Calculations on Fe₃Co₂Ir₂In (Pmmm, no. 47) with DFT (r2SCAN) (remark: doubtful: it includes the strain energy of another functional's geometry) yield an energy of mixing from Fe3Ir4In and Fe3Co4In in the Pmmm structure of -15.71 meV/atom.